Calculated properties

compound & system & theory & remark & result \\
\hline
alpha-cristobalite SiO$_{2}$ (101) surface carrying 4.9 × 10¹⁴ single silanols/cm² & band of the antisymmetric deformation of CH3 bonded to N (mixed with the umbrella of CH3 bonded to N; 12 modes per cell) at the reacting site after the step La-O-H* + Hf(NMe2)4 → La-O-Hf(NMe2)3* + HNMe2 (earlier: LaCp3 binds at O-H and loses Cp as CpH, then H2O replaces the grafted group's Cp with OH, releasing CpH (twice)), 1.6 nm² surface cell & r²SCAN+rVV10 & such values missed their lab check in r2SCAN+rVV10; other bonds also changed, which the equation doesn't show; the product may have lower forms & intensity-weighted average harmonic wavenumber 1481 cm-1; harmonic wavenumber with deuterium substituted for hydrogen 1064 cm-1 \\
NH$_{2}$/NH-terminated β-Si$_{3}$N$_{4}$(0001) (6.0 NH$_{2}$ nm⁻², 6.0 NH nm⁻²) & gain peak (mostly the antisymmetric N-H stretch of weakly hydrogen-bonded NH2 bonded to Hf and Si; the lower in wavenumber of 2 such) in the infrared difference spectrum (after less before, reacting groups only, field normal to the surface, 20 cm-1 line width) of the step N-HfCl2(NH2)* + NH3 → N-HfCl(NH2)2* + HCl (earlier: HfCl4 binds at N-H and loses Cl as HCl, then NH3 replaces the grafted group's Cl with NH2, releasing HCl), 1.5 nm² surface cell & r²SCAN+rVV10 & such values missed their lab check in r2SCAN+rVV10; the product may have lower forms & harmonic vibrational frequency 3527 cm-1 \\